First-principles data

| Formula | Case | Method | Remark | 7th highest harmonic normal-mode frequency of the gas species with the glass network fixed [cm⁻¹] | 8th highest harmonic normal-mode frequency of the gas species with the glass network fixed [cm⁻¹] |
|---|---|---|---|---|---|
| a-TiSi2O6 | one CO2 molecule, at one cell's bottleneck, in a ring of 7 Si and 7 O atoms, centred 1.74 Å from the nearest atom of the undisturbed glass, closest contact C to O 2.56 Å, at the transition state | r²SCAN+rVV10 | a learned potential made the glass; for the intact gas, which may also react with the glass | 200 | 180 |